With r²SCAN+D3(BJ)-ATM, we obtain for the orthorhombic In₂VO₅(001) surface (Cmcm) (15.4 Å thin film) an ionization energy of 5.31 eV.